DFT results

Crystal; Space group; Case; Theory; Remark; Result
La2Si2O7; P1; N substituting for O (site 11 of 14), 1 in 28; HSEsol; -; "computed max. energy gap near E_F 2.817 eV; computed E_gap (HOMO-LUMO) 2.670 eV; net spin magnetic moment per cell 1 μB; maximum atom-resolved spin moment 0.586 μB"
Fe4PtNi; -; film, in (110) orientation,, ~8 Å thick, indexed on the ordered crystal's axes, outermost Fe replaced by Co; PBEsol; -; magnetic moment 1.68 μB/atom
orthorhombic La4RhGa3; Pmm2; Zr-for-La substitution (next to 7 Ga), 1 of 16 replaced; r²SCAN+SOC; -; density of electronic states g(E) within roughly 0.4 eV on either side of the Fermi level 0.853 states/eV per atom
rhombohedral Nb4Rh; R-3m; (0001) face, 13.8 Å thick layer; PBEsol; -; density of electronic states g(E) within roughly 0.2 eV on either side of the Fermi level 1.058 states/eV per atom
trigonal Sc3ZnGa2; P-3m1; Pb-for-Ga substitution (site 2 of 3), 1 of 12 replaced; LDA; -; density of electronic states g(E) within roughly 0.4 eV on either side of the Fermi level 0.599 states/eV per atom
PtAg8; I4/mmm; (001) surface, 6.0 Å film; r2SCAN; doubtful; density of electronic states g(E) within roughly 0.2 eV on either side of the Fermi level 0.341 states/eV per atom
monoclinic Cu2ZnSiS3Te; Cm; -; r2SCAN; -; average electron effective mass 0.23 m₀
tetragonal NbPd8; I4/mmm; (100) face, 8.2 Å thick layer; r2SCAN; -; "mean NN distance 2.690 Å; film thickness t from the outermost nuclear positions 6.835 Å; closest atom–atom distance 2.671 Å"
orthorhombic SrPt2In3; Cmcm; (110) face, 6.7 Å thick layer; PBEsol; doubtful; density of electronic states g(E) within roughly 0.2 eV on either side of the Fermi level 0.516 states/eV per atom
cubic V12AlSn3; Fm-3; -; HSE06; -; "density of electronic states g(E) within roughly 0.4 eV on either side of the Fermi level 0.826 states/eV per atom; frequency of the highest optical mode at Γ in the computed cell 402.9 1/cm; alloy formation enthalpy from the Pm-3n parent compounds V3Sn and V3Al -0.527 meV/atom"
Sc4C2SSe; P-6m2; (11-20) surface, 8.6 Å film; r2SCAN; -; surface formation energy 1.68 J m⁻²
orthorhombic La2PtAs; Cmcm; (001) face, 8.7 Å thick layer; WC; doubtful: it includes the strain energy of another functional's geometry; surface formation energy 1.26 J m⁻²
orthorhombic Fe5Pt2PdNi2; Pmmm; (110) face, 8.5 Å thick layer; PBEsol; -; "mean NN distance 2.504 Å; film thickness t from the outermost nuclear positions 6.554 Å; closest atom–atom distance 2.421 Å"
orthorhombic CsCuSe; Cmcm; (100) face, 5.4 Å thick layer; HSE06; -; IP 2.91 eV
trigonal Y2Cu2GeSn; P3m1; -; PBEsol; -; bulk modulus B_0 93 GPa
hexagonal Ni3Sn; P63/mmc; -; LDA; -; density of electronic states g(E) within roughly 0.4 eV on either side of the Fermi level 0.819 states/eV per atom
YCo4Al; P-6m2; Ni substituting for Co (6-fold site), 1 in 24; PBEsol; -; "density of electronic states g(E) within roughly 0.4 eV on either side of the Fermi level 1.119 states/eV per atom; spin polarization around the Fermi energy -50.90 %; net spin magnetic moment per cell 23.92 μB; maximum atom-resolved spin moment 1.369 μB"
tetragonal ScAg8; I4/mmm; -; PET-OMat-S (machine-learned potential); -; enthalpy of formation -0.08 eV atom⁻¹
monoclinic SnSTe; C2; -; MS-PBEl; -; density of electronic states g(E) within roughly 0.4 eV on either side of the Fermi level 0.270 states/eV per atom
tetragonal TaMoIr2; P4/mmm; neutral Ir vacancy, 32-atom simulation cell, with respect to the elemental phases; r2SCAN; -; E_form 3.70 eV
triclinic In2Al4As3Sb3; P1; P-for-As substitution (next to 3 Al and 1 In), 1 of 6 replaced; SevenNet-0 (machine-learned potential); -; energy of substitution 0.02 eV
cubic Cu6InO8Cl; Fm-3m; neutral H interstitial defect, 32-atom simulation cell, with respect to the elemental phases; HSE06; doubtful: it includes the strain energy of another functional's geometry; E_form -0.50 eV
tetragonal Mg3IrAu2; P4/mmm; (110) face, 4.4 Å thick layer; r2SCAN; -; computed VBM–CBM gap 0.00 eV
trigonal MgIn6Sn2; P-3m1; -; r2SCAN; doubtful: it includes the strain energy of another functional's geometry; enthalpy of formation 0.05 eV atom⁻¹